First-principles data

compound  symmetry  case  theory  result
Sc2AgGa  Fm-3m  -  rMS-RPBEl  density of states within about 0.2 eV of the Fermi energy 0.640 states/eV per atom; Fermi velocity averaged over the Fermi surface 3.387 10⁵ m/s
ZrIrCu  Cmcm  at 20 GPa  DFT-r2SCAN  density of states within about 0.2 eV of the Fermi energy 0.524 states/eV per atom
MgSb2  Immm  -  DFT-PBEsol  density of states within about 0.2 eV of the Fermi energy 0.383 states/eV per atom; Voigt–Reuss–Hill shear modulus 25.36 GPa; E_VRH 66.12 GPa; isotropic Poisson ratio (VRH) 0.304; polycrystalline longitudinal elastic wave velocity vl 3.939 km/s; transverse sound velocity vt of the polycrystalline aggregate 2.092 km/s
Zr4CuAg  P4/mmm  -  DFT-PBEsol  density of states within about 0.2 eV of the Fermi energy 0.693 states/eV per atom; Voigt–Reuss–Hill shear modulus 43.27 GPa; E_VRH 115.4 GPa; C11 175.8 GPa; C12 62.52 GPa; C13 104.6 GPa